DFT results

## triclinic Ta2NbW3C5 (space group P1, no. 1)
PET-OMAD-S (machine-learned potential) results
GH: 169.0 GPa
VRH Young's modulus: 430.8 GPa
highest zone-center phonon frequency of the computed cell: 737.2 1/cm
mixing enthalpy with respect to Cm Nb3W3C5 and Cm Ta3W3C5: -0.301 meV/atom
Poisson's ratio (Voigt–Reuss–Hill average): 0.275
polycrystalline P-wave velocity: 6.151 km s⁻¹

## orthorhombic ordered In0.4Al0.6As0.6P0.4 (space group Imm2, no. 44)
MACE-MPA-0 (machine-learned potential) results
GH: 32.74 GPa
VRH Young's modulus: 85.76 GPa
highest zone-center phonon frequency of the computed cell: 397.0 1/cm
mixing enthalpy with respect to Imm2 In2Al3P5 and Imm2 In2Al3As5: -2.712 meV/atom
Poisson's ratio (Voigt–Reuss–Hill average): 0.310
calculated Vickers hardness (empirical relation): 4.943 GPa

## monoclinic In2GaAl4PAs6 (space group Cm, no. 8)
GFN1-xTB (tight binding) results
GH: 23.11 GPa
VRH Young's modulus: 61.85 GPa
highest zone-center phonon frequency of the computed cell: 418.3 1/cm

## hexagonal ordered Hf0.5Ti0.5N (space group P-6m2, no. 187)
MACE-MPA-0 (machine-learned potential) results
GH: 159.8 GPa
VRH Young's modulus: 398.3 GPa
elastic tensor component C11: 503.2 GPa
elastic tensor component C12: 156.6 GPa
elastic tensor component C13: 118.5 GPa
elastic tensor component C33: 559.2 GPa

## GaAl5As5P (space group Pm)
PET-OMAD-S (machine-learned potential) results
GH: 37.02 GPa
VRH Young's modulus: 94.23 GPa
highest zone-center phonon frequency of the computed cell: 419.2 1/cm
mixing enthalpy with respect to Pmm2 GaAl5As6 and Pmm2 GaAl5P6: 0.564 meV/atom

## triclinic ordered NbBr1.5Cl2.5 (space group P1, no. 1)
PBE+D3(BJ) results
GH: 8.20 GPa
VRH Young's modulus: 20.99 GPa
highest zone-center phonon frequency of the computed cell: 368.7 1/cm
mixing enthalpy with respect to C2/m NbCl4 and C2/m NbBr4: 12.34 meV/atom

## PdCrSb2 (space group P-3m1)
SevenNet-0 (machine-learned potential) results
GH: 18.82 GPa
VRH Young's modulus: 53.09 GPa
elastic tensor component C11: 107.4 GPa
elastic tensor component C12: 93.47 GPa
elastic tensor component C13: 83.99 GPa
elastic tensor component C33: 169.2 GPa

## monoclinic ordered Sb2Te2.5Se0.5 (space group Pm, no. 6)
PBE+D3(BJ) results
GH: 24.65 GPa
VRH Young's modulus: 60.98 GPa
Poisson's ratio (Voigt–Reuss–Hill average): 0.237

## InAl4P5 (space group R3m)
PET-OMAD-S+D3(BJ) (machine-learned potential) results
GH: 38.75 GPa
VRH Young's modulus: 100.7 GPa
elastic tensor component C11: 142.6 GPa
elastic tensor component C12: 57.59 GPa
elastic tensor component C13: 48.46 GPa
elastic tensor component C33: 156.3 GPa

## monoclinic zinc tin trioxide (space group C2/m, no. 12)
MACE-MPA-0 (machine-learned potential) results
GH: 46.15 GPa
VRH Young's modulus: 122.8 GPa

## Ba4Cl3F5 (space group Pm)
DFT (PBEsol) results
GH: 8.30 GPa
VRH Young's modulus: 23.17 GPa
highest zone-center phonon frequency of the computed cell: 317.6 1/cm
Poisson's ratio (Voigt–Reuss–Hill average): 0.395
polycrystalline P-wave velocity: 3.259 km s⁻¹
speed of sound (shear waves, polycrystal): 1.357 km s⁻¹

## tetragonal Sr2TiPbO6 (space group P4mm, no. 99)
DFT (PBE) results
GH: 42.12 GPa
VRH Young's modulus: 107.5 GPa
elastic tensor component C11: 206.4 GPa
elastic tensor component C12: 70.71 GPa
elastic tensor component C13: 62.65 GPa
elastic tensor component C33: 63.43 GPa